MgPd₄Sb₃Sr₂ (P-4m2) was studied in r²SCAN+SOC, where its density of states within about 0.4 eV of the Fermi level equals 0.404 states/eV per atom.
Within r2SCAN meta-GGA, a (0 0 1)-oriented V₃W surface (Cmcm) (d_slab = 6.4 Å) is found to have a mean distance to the nearest neighbour of 2.574 Å, a distance between the film's outermost nuclei of 4.243 Å and a shortest distance between two atoms of 2.557 Å.
A Pb-on-Al substitution (Pb_Al) (site 2 of 5) in Al₇La₂Mg (P-4m2) (1 of 28 replaced) was studied in r²SCAN+SOC, where its density of states within about 0.4 eV of the Fermi level equals 0.448 states/eV per atom.
Within PET-OMat-S (machine-learned potential), a (1 1 0)-oriented Ga₃Ir₂Pd surface (P4/mmm) (d_slab = 8.2 Å) is found to have a surface energy of 1.17 J/m².
Within r2SCAN meta-GGA, a neutral Se self-interstitial (Seᵢ) in Mo₃Se₅Te₃Ti (P1) (relative to the pure elements, supercell of 24 atoms) (remark: doubtful: it includes the strain energy of another functional's geometry) is found to have a defect formation energy of 1.94 eV.
Within HSE06 hybrid DFT, a (100) slab of BIr (thickness ≈ 8 Å, Rh substituted for the outermost Ir) is found to have a work function of 5.06 eV.
Ga4SeS3 (C2/m) was studied in r²SCAN+D3(BJ) (remark: doubtful), where its mean electron mass equals 0.27 electron masses.
Neutral O at an interstitial site (Oᵢ) in GaIn₂N₆Sc₃ (P-3m1) (relative to the pure elements, supercell of 36 atoms) was studied in r2SCAN meta-GGA, where its defect formation energy equals -0.01 eV.
SrPd2Au4 (I4/mmm) was studied in r²SCAN-L, where its calculated band gap equals 0.00 eV.
Within PET-MAD-S 1.6 (machine-learned potential), CuHg2AlS4 (I-4) is found to have a shear modulus (Hill average) of 21.46 GPa, a Young's modulus (Hill average) of 58.20 GPa, an elastic constant C11 of 85.13 GPa, an elastic constant C12 of 60.03 GPa, an elastic constant C13 of 58.69 GPa and an elastic constant C33 of 80.67 GPa.
Neutral Ni on the As site (Ni_As) in gersdorffite-P213 (AsNiS) (relative to the pure elements, supercell of 24 atoms) was studied in DFT (PBEsol), where its defect formation energy equals 1.76 eV.
Within DFT (PBEsol), Ge₃O₈Si (P2₁2₁2) is found to have a calculated band gap of 3.78 eV.
A neutral Os monovacancy (V_Os) (12-fold site) in C14 Os₂Yb (36 atoms/cell) was studied in MS-PBEl, where its density of states within about 0.4 eV of the Fermi level equals 0.953 states/eV per atom.
A neutral Mg monovacancy (V_Mg) (site 2 of 3) in CdMg₃S₈Zn₄ (P3m1) (64 atoms/cell) was studied in HSE06 hybrid DFT, where its calculated widest gap near the Fermi level equals 2.348 eV, its calculated gap between filled and empty levels equals 0.056 eV, its net spin moment of the cell equals 1.978 μB and its largest spin moment on one atom equals 0.409 μB.
a (1 0 0)-oriented SbZr₂ surface (I4/mmm) (d_slab = 4.1 Å) was studied in DFT (PBEsol), where its work function equals 3.73 eV.
Within HSE12s, Zn substituting for Ta in M-type LuTaO4 (C2/c) (1 in 4) is found to have a calculated widest gap near the Fermi level of 2.690 eV, a calculated gap between filled and empty levels of 0.749 eV, a net spin moment of the cell of 3 μB and a largest spin moment on one atom of 0.863 μB.
The (100) surface of MgSc2Au2 (P4/mbm) (19.1 Å film) was studied in r²SCAN+D3(BJ), where its calculated band gap equals 0.00 eV.
Within r²SCAN+D3(BJ), AgFO (C2/m) is found to have a density of states within about 0.2 eV of the Fermi level of 0.717 states/eV per atom.
An Ir-on-vanadium substitution (Ir_V) in A15 SnV₃ (Pm-3n) (1 of 24 replaced) was studied in r2SCAN meta-GGA, where its lattice constant a equals 4.931 Å, its mean distance from the doped site to its 14 nearest neighbours equals 2.877 Å and its change in volume per atom equals -0.239 %.
Within r2SCAN meta-GGA, Au₄Ca₃Sc (P4/mmm) is found to have a lattice constant a of 3.527 Å, a lattice constant c of 14.40 Å, a density of 8.832 g/cm³, a mean distance to the nearest neighbour of 3.032 Å and a mean distance from Au to its 8 nearest neighbours of 3.067 Å.
AuC₂Ti₄Zn (P-6m2) was studied in DFT (PBEsol), where its lowest optical phonon at the zone centre (negative if imaginary) equals 59.71 cm⁻¹.
Bi₂CsLi₄Na (P3m1) was studied in PET-MAD-S 1.6+D3(BJ) (machine-learned potential), where its energy of formation equals -0.57 eV per atom.
Within r²SCAN+SOC, a (11-20)-oriented Al₂N₄ScY surface (R3m) (d_slab = 7.8 Å) is found to have an electron affinity of 2.22 eV.
V2Mo2Al3 (R-3m) was studied in HISS, where its density of states within about 0.4 eV of the Fermi level equals 0.404 states/eV per atom.
A Mn-on-Ag substitution (Mn_Ag) in AgCNO (P2₁/m) (1 of 8 replaced) was studied in DSH, where its calculated widest gap near the Fermi level equals 3.240 eV, its calculated gap between filled and empty levels equals 2.082 eV, its net spin moment of the cell equals 4 μB and its largest spin moment on one atom equals 4.061 μB.
A neutral Si monovacancy (V_Si) in AgAlSiTe₄ (I-4) (relative to the pure elements, supercell of 35 atoms) was studied in r2SCAN meta-GGA, where its defect formation energy equals 2.51 eV.
The (010) surface of Ba2Se3 (P-1) (9.8 Å film) was studied in HSE06 hybrid DFT, where its electron affinity equals 1.67 eV.
A neutral Sb vacancy (5-fold site) in Ca2Rh4InSb3 (P-4m2) (30-atom cell) was studied in HSE06 hybrid DFT, where its density of states within about 0.4 eV of the Fermi level equals 0.442 states/eV per atom.
Sn substituting for Si in Fe2Si (P-3m1) (1 in 12) was studied in HSE06 hybrid DFT (remark: doubtful: it includes the strain energy of another functional's geometry), where its substitution energy equals 1.53 eV.
Within DFT (PBEsol), Bi₂O₆Pb (P-31m) is found to have a shear modulus (Hill average) of 35.74 GPa, a Young's modulus (Hill average) of 93.90 GPa, an elastic constant C11 of 176.3 GPa, an elastic constant C12 of 97.02 GPa, an elastic constant C13 of 55.23 GPa and an elastic constant C33 of 79.22 GPa.
Within optB88-vdW, a neutral Ga vacancy (4-fold site) in BaPtGa3 (I4mm) (25-atom cell) is found to have a density of states within about 0.4 eV of the Fermi level of 0.517 states/eV per atom.
GeSb₄Se₇ (P-3m1) was studied in r²SCAN+rVV10, where its calculated widest gap near the Fermi level equals 0.229 eV and its calculated gap between filled and empty levels equals 0.229 eV.